| formula | space group | method | result |
|---|---|---|---|
| F₂₁Rb₅Zr₄ | P2₁ | r2SCAN | electron mass (along b) 29 m_e |
| Ti3SIBr6 | P3m1 | r2SCAN+U+rVV10 | electron mass (in the ab plane) 2.0 m_e; electron mass (along c) 17 m_e |